| Crystal | System | Method | Remark | Result |
|---|---|---|---|---|
| SiO2(101) (α-cristobalite, 4.9 single silanols/nm²) | band of the Hf-N stretch of N bonded to two C and Hf (mixed with the rock of CH3 bonded to N; symmetric N-C stretch of CH3 bonded to N; the higher in wavenumber of 2 such; one mode per cell) at the reacting site before the step O-Hf(C5H5)(NMe2)2* → O-HfH(C5H5)(NMe2)* + MeN=CH2 (earlier: HfCp(NMe2)3 binds at O-H and loses NMe2 as HNMe2), 1.6 nm² cell | PBEsol | such values missed their lab check in r2SCAN+rVV10 | harmonic normal-mode frequency 528 1/cm |
| bulk diffusion of Ru in fcc Cu | - | r²SCAN | this method missed its lab check | activation energy of diffusion, Ea, with any defect formation energy included 2.39 eV |